Calculations on Gd4Cr4SiO20 [C2/m] with r2SCAN meta-GGA yield a shear modulus of 34 GPa and a Young's modulus of 91 GPa.
With r2SCAN+rVV10, we obtain for an Ir3LaB2(10-11) slab [P6/mmm, no. 191] a surface energy of 1.9 J/m2.
With r2SCAN meta-GGA, we obtain for TlIr8W [Cmmm, no. 65] a volume of 16 Å³/atom.
With r2SCAN meta-GGA, we obtain for Heusler InPd2Sc [Fm-3m, no. 225] a net magnetic moment of 0.0 μB/atom.
With G0W0 with spin-orbit coupling, we obtain for TaYPb2O6 [C2/c, no. 15] a calculated band gap of 3.7 eV.
Calculations on VCuK2Se4 [Fddd, no. 70] with evGW0 yield a calculated band gap of 2.3 eV.
With r2SCAN meta-GGA, we obtain for Nb4SnMn3Y4Ca4O24 [P1, no. 1] a shear modulus of 49 GPa and a Young's modulus of 132 GPa.
Calculations on a Ni4ScSi(131) slab [Cccm, no. 66] (no spin) with r2SCAN meta-GGA yield a surface energy of 2.1 J/m2.